Calculated properties

Q: What does DFT-PBEsol give for ordered Hf0.5Zr0.5O2 (space group Cmmm, #65) (+0.5% biaxial strain in the (100) plane)?
A: The energy relative to the unstrained cell is 0.985 meV/atom and the mean in-plane stress, positive in tension is 2.755 GPa.

Q: What does r²SCAN+SOC give for Sb2Al2N3P (space group P3m1, #156)?
A: The density of states within about 0.2 eV of the Fermi level is 0.328 states/eV per atom.

Task: estimate the DD-r²SCANH result for K2La2SSe3 (space group P3m1, #156).
Answer: theoretical band gap 3.79 eV

Task: estimate the HISS result for Co3IrPt8 (space group C2/m, #12).
Answer: volume 14.5 Å³ per atom